DFT results

Formula, System, Method, Remark, Axial ¹⁸⁷Re hyperfine coupling b (A∥ = a + 2b) [MHz]
rocksalt MgO, "Re_{Mg} defect, charge +2, spin 3/2, about Oh symmetry, nucleus: Re with 6 O at 2.04 Å, part of the defect and with the most spin", DD-PBE0 on HSE06 geometries, "transition-metal guests' couplings missed their lab check; the orbital term is left out, and may be large", 0.00